Calculated properties

GGA-PBE gives V2Mn in P-3m1 a unit cell dimension a of 4.062 Å, a c lattice constant of 2.604 Å, a crystal density of 7.000 g/cm^3, a mean nearest-neighbor separation of 2.492 Å and a shortest nearest-neighbor distance of 2.492 Å.

r²SCAN predicts that Sb at the Sn position (4-fold site) in GeSn5N8 in F-43m, No. 216 (20% Sb doping) has a unit cell dimension a of 8.990 Å, an average bond length at the dopant site (4 nearest neighbors) of 2.095 Å and a lattice volume change on a per-atom basis of 2.445 %.

r²SCAN gives ZrTaIr2Si2 in Pmn21, No. 31 a unit cell dimension a of 3.863 Å, a lattice constant b of 6.475 Å and a c lattice constant of 7.343 Å.

GGA-PBEsol predicts that NaAgO in F-43m has a unit cell dimension a of 5.592 Å, a crystal density of 5.578 g/cm^3, a mean nearest-neighbor separation of 2.421 Å and a shortest nearest-neighbor distance of 2.421 Å.

GGA-PBEsol gives N substituting for C (site 3 of 4) in VSi3C4 in P3m1 (1 in 16) a unit cell dimension a of 3.080 Å, a c lattice constant of 10.30 Å, an average bond length at the dopant site (4 nearest neighbors) of 1.917 Å and a lattice volume change on a per-atom basis of -0.650 %.

GGA-PBEsol gives Mg at the Fe position in KFeSe2 in C2/c, No. 15 (1/8 substitution) a unit cell dimension a of 7.190 Å, a lattice constant b of 11.39 Å, a c lattice constant of 5.560 Å, an average bond length at the dopant site (4 nearest neighbors) of 2.528 Å and a lattice volume change on a per-atom basis of 2.322 %.

GGA-PBEsol predicts that Sn at the In position in chalcopyrite CuInSe2 (1/8 substitution) has a unit cell dimension a of 5.784 Å, a c lattice constant of 11.63 Å, an average bond length at the dopant site (4 nearest neighbors) of 2.717 Å and a lattice volume change on a per-atom basis of 0.709 %.

LDA predicts that Y3In3AlGaN8 in Cm, No. 8 has a unit cell dimension a of 21.06 Å, a lattice constant b of 3.256 Å, a c lattice constant of 5.652 Å, a crystal density of 7.058 g/cm^3, a mean nearest-neighbor separation of 2.225 Å and a conventional unit-cell parameter β of 95.33 °.